An O atom (neighbours Ga at 1.85 Å (which has 4 O), In at 2.12 Å (5 O), In at 2.15 Å (5 O); 3.6 Å from the defect) at an O vacancy (charge 0; the missing O was bonded to 3 In and 1 Ga; nearest metals Ga at 1.4 Å, In at 1.9 Å, In at 2.2 Å, In at 2.6 Å and Ga at 3.4 Å) in am-InGaZnO$_4$ (1 eV broadening, energy scale calibrated to ZnO's measured peak) was studied in r²SCAN with half a core hole (remark: not checked against measurements; a learned potential made the glass), where its maximum cross-section σ$_{max}$ of the 1st of 3 O K-edge absorption peaks equals 1.01 Mb, its O K-edge absorption cross section at the 2nd of 3 peaks equals 1.08 Mb and its σ$_{peak}$ (O K-edge XAS, peak 3 of 3) equals 0.46 Mb.